Computed values

With BLYP, we obtain for the (010) surface plane of SiGe (#8) (6.0 Å film, hydrogen-capped) an ionization potential of 4.59 eV.
With DFT (r2SCAN), we obtain for CoNi3Al4 (Im-3m) a density of states within about 0.4 eV of the Fermi level of 0.359 states/eV per atom, a spin polarisation near the Fermi level of -8.91 % and a largest spin moment on one atom of 1.212 μB.
Calculations on a neutral Hf vacancy (next to 5 S and 1 Se) in a sheet of Hf2S3Se (36-atom cell, from the pure elements) with MACE-MPA-0 (machine-learned potential) yield a formation energy of 6.93 eV.
With r2SCAN+D3(BJ), we obtain for a sheet of BiSbTe3 (#160) (2 layers) (remark: doubtful) an electron affinity of 4.38 eV.
With DFT-PBEsol, we obtain for substitutional gallium on the zinc site (Ga_Zn) in ZnAl2O4 (#141) (1 in 4) a substitution energy of 1.71 eV.
With DFT-PBE, we obtain for InGa2SbAs2 (#156) a volume of 27.8 Å³/atom.
With DFT-PBEsol, we obtain for the (11-20) surface plane of K4ZnAs2 (#166) (8.5 Å film) an ionization potential of 2.89 eV.
Calculations on Cs2SnI6 (#225) with PBEsol+D3(BJ) (remark: doubtful: it includes the strain energy of another functional's geometry) yield a formation energy of -1.36 eV/atom.
Calculations on a sheet of Th2SeS5 (#6) (1 layer) with r2SCAN+D3(BJ) yield a hole mass (harmonic mean over directions) of 0.717 m_e.
With HSE06@PBE, we obtain for Cd3TeSe2 (Cm) a calculated band gap of 1.06 eV.
With HSEsol, we obtain for the (100) surface plane of t-ZrO2 (5.4 Å film) an ionization potential of 5.73 eV.
Calculations on the (11-20) surface plane of Zr2CS MAX phase (#194) (6.8 Å film) with DFT (LDA) yield a density of states within about 0.2 eV of the Fermi level of 0.541 states/eV per atom.